First-principles data

low-density amorphous InGaZnO4 (5.53 g/cm³), O atom (bonded to 1 In, 2 Ga and 1 Zn; 3.96 Å from the defect) at interstitial H (charge -1; as a hydroxyl; nearest metals Ga at 2.4 Å, Zn at 2.5 Å, Zn at 2.5 Å, Zn at 2.9 Å and Ga at 3.1 Å)
functional: DFT (r2SCAN)
remark: not checked against measurements; a learned potential made the glass; it may ionize in a larger cell; metals trap two of the electrons, and in HSE06 such forms are almost never as stable as charge +1; includes a lasting rearrangement of the glass; without the cell's charged background, about 0.2 eV higher per unit of positive charge; with the core hole its sign may differ
initial-state O 1s binding energy relative to the average for oxygen in the defect-free film: -0.22 eV
initial-state oxygen 1s core-electron binding energy minus that of the same atom without the defect: -0.39 eV